Relaxed structures from a DFT study of the etch step (*Ge)SiH3 + H2O(g) → *GeH + SiH3(OH)(g) (H2O breaking the last Si-Ge back bond) on Ge(111), with one H on each top Ge atom

They can include metastable forms, forms that only their symmetry keeps from distorting, and reference structures, such as a clean host or a free molecule. Many lattices were held, and may come from another functional. Learned potentials proposed many of the starting structures, and made any amorphous part.

A slab (54 Ge, 20 H and 1 Si atoms), relaxed in r2SCAN+rVV10 with the first 27 atoms held:
75
Lattice="11.9997 0 0 -5.9999 10.3921 0 0 0 25" pbc="T T F"
H 0 0 6
H 4 0 6
H 8 0 6
H -2 3.464 6
H 2 3.464 6
H 6 3.464 6
H -4 6.928 6
H 0 6.928 6
H 4 6.928 6
Ge 0 0 7.541
Ge 4 0 7.541
Ge 8 0 7.541
Ge -2 3.464 7.541
Ge 2 3.464 7.541
Ge 6 3.464 7.541
Ge -4 6.928 7.541
Ge 0 6.928 7.541
Ge 4 6.928 7.541
Ge 0 2.309 8.358
Ge 4 2.309 8.358
Ge 8 2.309 8.358
Ge -2 5.773 8.358
Ge 2 5.773 8.358
Ge 6 5.773 8.358
Ge -4 9.237 8.358
Ge 0 9.237 8.358
Ge 4 9.237 8.358
Ge 0.008 2.316 10.797
Ge 4.008 2.32 10.796
Ge 8.008 2.316 10.797
Ge -1.99 5.781 10.796
Ge 2.007 5.78 10.796
Ge 6.011 5.783 10.796
Ge -3.992 9.247 10.796
Ge 0.007 9.245 10.796
Ge 4.007 9.244 10.797
Ge 2.01 1.162 11.616
Ge 6.008 1.161 11.615
Ge 10.009 1.16 11.616
Ge 0.01 4.624 11.617
Ge 4.011 4.628 11.613
Ge 8.011 4.626 11.615
Ge -1.992 8.089 11.613
Ge 2.008 8.088 11.615
Ge 6.009 8.09 11.617
Ge 2.012 1.159 14.059
Ge 6.007 1.155 14.057
Ge 10.009 1.159 14.059
Ge 0.011 4.622 14.06
Ge 4.012 4.63 14.056
Ge 8.009 4.622 14.059
Ge -1.993 8.085 14.056
Ge 2.013 8.081 14.059
Ge 6.005 8.084 14.061
Ge 0.011 0.003 14.841
Ge 4.009 -0.001 14.845
Ge 8.01 0 14.84
Ge -1.989 3.467 14.844
Ge 2.014 3.469 14.841
Ge 6.01 3.464 14.84
Ge -3.991 6.93 14.846
Ge 0.009 6.931 14.844
Ge 4.011 6.931 14.879
H 0.015 0.003 16.392
H 8.008 0.003 16.39
H -1.986 3.464 16.394
H 2.014 3.46 16.391
H 6.012 3.458 16.391
H -3.979 6.929 16.396
H 0.006 6.929 16.395
H -1.988 10.387 16.396
Si 4.036 6.894 17.26
H 5.325 6.327 17.729
H 2.923 6.051 17.766
H 3.886 8.271 17.793

A slab (54 Ge, 22 H, 1 O and 1 Si atoms), relaxed in r2SCAN+rVV10 with the first 27 atoms held:
78
Lattice="11.9997 0 0 -5.9999 10.3921 0 0 0 27.5" pbc="T T F"
H 0 0 6
H 4 0 6
H 8 0 6
H -2 3.464 6
H 2 3.464 6
H 6 3.464 6
H -4 6.928 6
H 0 6.928 6
H 4 6.928 6
Ge 0 0 7.541
Ge 4 0 7.541
Ge 8 0 7.541
Ge -2 3.464 7.541
Ge 2 3.464 7.541
Ge 6 3.464 7.541
Ge -4 6.928 7.541
Ge 0 6.928 7.541
Ge 4 6.928 7.541
Ge 0 2.309 8.358
Ge 4 2.309 8.358
Ge 8 2.309 8.358
Ge -2 5.773 8.358
Ge 2 5.773 8.358
Ge 6 5.773 8.358
Ge -4 9.237 8.358
Ge 0 9.237 8.358
Ge 4 9.237 8.358
Ge 0.002 2.309 10.794
Ge 4 2.32 10.796
Ge 8.005 2.312 10.795
Ge -2.002 5.77 10.796
Ge 2.003 5.771 10.796
Ge 5.999 5.778 10.803
Ge -4.006 9.237 10.797
Ge 0.004 9.233 10.783
Ge 4.006 9.235 10.797
Ge 2.005 1.156 11.61
Ge 6.002 1.15 11.586
Ge 10.004 1.153 11.613
Ge 0.002 4.616 11.613
Ge 4.004 4.626 11.638
Ge 7.997 4.619 11.628
Ge -1.996 8.084 11.593
Ge 2.004 8.081 11.605
Ge 6.001 8.081 11.644
Ge 6.008 1.134 14.02
Ge -1.976 8.085 14.025
Ge 2.028 8.065 14.042
Ge 2.003 1.152 14.052
Ge 10 1.155 14.057
Ge -0.001 4.616 14.057
Ge 3.993 4.639 14.093
Ge 8 4.617 14.082
Ge 5.984 8.079 14.1
Ge 5.992 3.433 14.817
Ge -3.974 6.947 14.822
Ge 0.017 6.928 14.83
Ge -1.991 10.387 14.822
Ge 2.004 10.376 14.83
Ge 0.003 0.006 14.853
Ge -1.995 3.461 14.855
Ge 1.998 3.458 14.851
Ge 3.998 6.931 14.949
H 0.012 0.033 16.403
H 5.993 3.297 16.367
H 1.985 3.446 16.401
H -1.986 3.456 16.406
H -0.002 6.934 16.38
H -3.854 7 16.374
H -1.974 10.377 16.372
H 1.99 10.389 16.379
Si 3.68 7.119 17.312
H 7.056 5.993 17.449
H 2.395 7.862 17.441
H 6.218 4.717 17.514
O 6.197 5.657 17.735
H 3.513 5.789 17.937
H 4.74 7.929 17.946

A slab (54 Ge, 22 H, 1 O and 1 Si atoms), relaxed in r2SCAN+rVV10 with the first 27 atoms held:
78
Lattice="11.9997 0 0 -5.9999 10.3921 0 0 0 27.5" pbc="T T F"
H 0 0 6
H 4 0 6
H 8 0 6
H -2 3.464 6
H 2 3.464 6
H 6 3.464 6
H -4 6.928 6
H 0 6.928 6
H 4 6.928 6
Ge 0 0 7.541
Ge 4 0 7.541
Ge 8 0 7.541
Ge -2 3.464 7.541
Ge 2 3.464 7.541
Ge 6 3.464 7.541
Ge -4 6.928 7.541
Ge 0 6.928 7.541
Ge 4 6.928 7.541
Ge 0 2.309 8.358
Ge 4 2.309 8.358
Ge 8 2.309 8.358
Ge -2 5.773 8.358
Ge 2 5.773 8.358
Ge 6 5.773 8.358
Ge -4 9.237 8.358
Ge 0 9.237 8.358
Ge 4 9.237 8.358
Ge 0.001 2.308 10.793
Ge 4 2.315 10.796
Ge 8.003 2.309 10.793
Ge -1.999 5.774 10.793
Ge 2.005 5.772 10.798
Ge 5.997 5.773 10.798
Ge -4.001 9.236 10.794
Ge 0.002 9.236 10.791
Ge 4.001 9.235 10.796
Ge 2.003 1.152 11.608
Ge 6.002 1.153 11.601
Ge 10.003 1.152 11.611
Ge 0.002 4.617 11.607
Ge 4.003 4.619 11.639
Ge 8.001 4.619 11.608
Ge -1.998 8.083 11.608
Ge 2.001 8.082 11.615
Ge 6.002 8.081 11.621
Ge 2.002 1.149 14.049
Ge 6.006 1.145 14.041
Ge 0.002 4.619 14.048
Ge -1.991 8.081 14.049
Ge 10.005 1.152 14.054
Ge 3.995 4.62 14.093
Ge 8.008 4.621 14.051
Ge 2.005 8.081 14.056
Ge 6.004 8.08 14.067
Ge 8.006 -0.001 14.841
Ge 6.012 3.45 14.824
Ge -1.995 3.461 14.839
Ge 1.991 3.453 14.847
Ge -3.987 6.931 14.847
Ge 0.008 6.925 14.844
Ge -1.994 10.39 14.834
Ge 4.003 6.936 14.856
Ge -5.995 10.39 14.85
H 0.011 0.007 16.4
H 4.014 0.001 16.384
H 8.002 0.009 16.391
H 1.954 3.432 16.393
H 6.051 3.391 16.379
H -1.994 3.462 16.39
H -3.956 6.929 16.395
H 0.013 6.919 16.394
H 3.982 6.969 16.395
H 6.692 5.175 17.514
H 3.839 4.469 17.638
O 6.079 5.736 17.996
Si 4.764 5.005 18.668
H 4.07 6.052 19.444
H 5.152 3.882 19.557

A slab (54 Ge, 22 H, 1 O and 1 Si atoms), relaxed in r2SCAN+rVV10 with the first 27 atoms held:
78
Lattice="11.9997 0 0 -5.9999 10.3921 0 0 0 27.5" pbc="T T F"
H 0 0 6
H 4 0 6
H 8 0 6
H -2 3.464 6
H 2 3.464 6
H 6 3.464 6
H -4 6.928 6
H 0 6.928 6
H 4 6.928 6
Ge 0 0 7.541
Ge 4 0 7.541
Ge 8 0 7.541
Ge -2 3.464 7.541
Ge 2 3.464 7.541
Ge 6 3.464 7.541
Ge -4 6.928 7.541
Ge 0 6.928 7.541
Ge 4 6.928 7.541
Ge 0 2.309 8.358
Ge 4 2.309 8.358
Ge 8 2.309 8.358
Ge -2 5.773 8.358
Ge 2 5.773 8.358
Ge 6 5.773 8.358
Ge -4 9.237 8.358
Ge 0 9.237 8.358
Ge 4 9.237 8.358
Ge 0.001 2.317 10.798
Ge 4 2.313 10.793
Ge 7.999 2.306 10.794
Ge -1.997 5.769 10.796
Ge 2 5.775 10.797
Ge 6.001 5.778 10.794
Ge -4.001 9.242 10.793
Ge 0.001 9.238 10.793
Ge 4.006 9.239 10.793
Ge 2.001 1.158 11.609
Ge 5.999 1.154 11.611
Ge 10.004 1.156 11.613
Ge 0.004 4.622 11.635
Ge 4.003 4.621 11.61
Ge 8 4.617 11.606
Ge -2 8.081 11.603
Ge 2.005 8.086 11.603
Ge 6.005 8.084 11.62
Ge 2.006 1.157 14.049
Ge 4.001 4.621 14.049
Ge 7.994 4.62 14.048
Ge -1.999 8.085 14.043
Ge 2.022 8.082 14.042
Ge 10.004 1.147 14.056
Ge 6.003 1.153 14.053
Ge 0.014 4.612 14.088
Ge 5.999 8.08 14.064
Ge 0.01 0.001 14.846
Ge 6 3.462 14.844
Ge 9.993 3.461 14.828
Ge -3.991 6.926 14.841
Ge 0.011 6.941 14.821
Ge -1.996 10.39 14.836
Ge 2.004 10.387 14.841
Ge 2.021 3.454 14.86
Ge 4.006 6.92 14.871
H 0.015 0.008 16.396
H 2.042 3.436 16.404
H 9.952 3.442 16.384
H 6.008 3.457 16.395
H -3.976 6.919 16.392
H 0.003 7.003 16.377
H -1.995 10.382 16.385
H 2.004 10.382 16.392
Si 3.957 6.897 17.248
H 0.151 5.468 17.603
H -0.661 4.189 17.702
H 2.721 6.214 17.704
H 5.143 6.168 17.763
H 3.975 8.289 17.762
O 0.144 4.604 18.032

A slab (54 Ge, 22 H, 1 O and 1 Si atoms), relaxed in r2SCAN+rVV10 with the first 27 atoms held:
78
Lattice="11.9997 0 0 -5.9999 10.3921 0 0 0 27.5" pbc="T T F"
H 0 0 6
H 4 0 6
H 8 0 6
H -2 3.464 6
H 2 3.464 6
H 6 3.464 6
H -4 6.928 6
H 0 6.928 6
H 4 6.928 6
Ge 0 0 7.541
Ge 4 0 7.541
Ge 8 0 7.541
Ge -2 3.464 7.541
Ge 2 3.464 7.541
Ge 6 3.464 7.541
Ge -4 6.928 7.541
Ge 0 6.928 7.541
Ge 4 6.928 7.541
Ge 0 2.309 8.358
Ge 4 2.309 8.358
Ge 8 2.309 8.358
Ge -2 5.773 8.358
Ge 2 5.773 8.358
Ge 6 5.773 8.358
Ge -4 9.237 8.358
Ge 0 9.237 8.358
Ge 4 9.237 8.358
Ge 0.001 2.31 10.794
Ge 4.001 2.312 10.795
Ge 8.001 2.308 10.793
Ge -1.997 5.773 10.794
Ge 2.002 5.775 10.795
Ge 6.002 5.777 10.796
Ge -3.999 9.239 10.795
Ge 0.004 9.238 10.795
Ge 4.005 9.238 10.795
Ge 2.003 1.156 11.611
Ge 6.002 1.155 11.612
Ge 10.003 1.155 11.612
Ge 0.005 4.618 11.613
Ge 4.004 4.62 11.614
Ge 8.003 4.616 11.607
Ge -1.996 8.083 11.609
Ge 2.007 8.084 11.614
Ge 6.005 8.083 11.622
Ge 8.005 4.609 14.047
Ge 1.999 1.154 14.054
Ge 6.006 1.152 14.056
Ge 10.005 1.155 14.053
Ge 0.007 4.616 14.056
Ge 4.006 4.628 14.058
Ge -1.988 8.081 14.051
Ge 2.02 8.08 14.058
Ge 5.996 8.088 14.069
Ge 8.009 -0.001 14.844
Ge -1.993 3.462 14.842
Ge 2.01 3.462 14.842
Ge 6.004 3.462 14.842
Ge -3.992 6.92 14.818
Ge 0.016 6.926 14.835
Ge -1.999 10.39 14.836
Ge 0.001 0.007 14.858
Ge 4.011 6.926 14.888
H -0.005 0.015 16.403
H 8.007 0.003 16.394
H -1.994 3.462 16.392
H 2.008 3.453 16.392
H 6.014 3.456 16.393
H -3.952 6.872 16.373
H 0.02 6.921 16.386
H -2 10.381 16.39
Si 4.035 6.916 17.268
H 5.308 6.311 17.734
H 2.903 6.091 17.762
H 3.911 8.298 17.787
H -4.612 7.998 17.862
O -4.959 8.788 18.291
H -4.208 9.391 18.314

A slab (54 Ge, 22 H, 1 O and 1 Si atoms), relaxed in r2SCAN+rVV10 with the first 27 atoms held:
78
Lattice="11.9997 0 0 -5.9999 10.3921 0 0 0 27.5" pbc="T T F"
H 0 0 6
H 4 0 6
H 8 0 6
H -2 3.464 6
H 2 3.464 6
H 6 3.464 6
H -4 6.928 6
H 0 6.928 6
H 4 6.928 6
Ge 0 0 7.541
Ge 4 0 7.541
Ge 8 0 7.541
Ge -2 3.464 7.541
Ge 2 3.464 7.541
Ge 6 3.464 7.541
Ge -4 6.928 7.541
Ge 0 6.928 7.541
Ge 4 6.928 7.541
Ge 0 2.309 8.358
Ge 4 2.309 8.358
Ge 8 2.309 8.358
Ge -2 5.773 8.358
Ge 2 5.773 8.358
Ge 6 5.773 8.358
Ge -4 9.237 8.358
Ge 0 9.237 8.358
Ge 4 9.237 8.358
Ge 0.002 2.315 10.798
Ge 4.001 2.311 10.793
Ge 8 2.306 10.794
Ge -1.997 5.767 10.797
Ge 1.999 5.773 10.797
Ge 6 5.776 10.793
Ge -4.001 9.24 10.793
Ge 0.001 9.235 10.793
Ge 4.005 9.239 10.794
Ge 2.002 1.155 11.61
Ge 6 1.151 11.61
Ge 10.004 1.155 11.614
Ge 0.005 4.62 11.636
Ge 4.003 4.619 11.609
Ge 7.998 4.616 11.607
Ge -2.001 8.079 11.602
Ge 2.005 8.084 11.606
Ge 6.004 8.082 11.616
Ge 2.002 1.154 14.05
Ge 3.999 4.618 14.049
Ge 7.994 4.615 14.05
Ge -2.004 8.083 14.042
Ge 2.016 8.079 14.047
Ge 10 1.145 14.058
Ge 5.999 1.15 14.053
Ge 0.012 4.611 14.089
Ge 5.995 8.076 14.059
Ge 5.997 3.459 14.843
Ge 9.993 3.457 14.834
Ge -3.997 6.923 14.837
Ge 0.004 6.94 14.822
Ge -5.993 10.388 14.842
Ge -2.001 10.388 14.838
Ge 1.999 10.385 14.844
Ge 2.018 3.453 14.862
Ge 4.003 6.917 14.871
H 2.046 3.433 16.405
H 9.956 3.441 16.391
H 6.005 3.455 16.393
H -3.984 6.922 16.388
H -0.001 7 16.379
H -5.986 10.389 16.392
H -1.997 10.378 16.388
H 1.999 10.384 16.395
Si 3.97 6.897 17.248
H 0.171 5.485 17.659
H 2.74 6.211 17.715
H -0.641 4.206 17.765
H 5.163 6.177 17.759
H 3.985 8.291 17.758
O 0.189 4.604 18.05
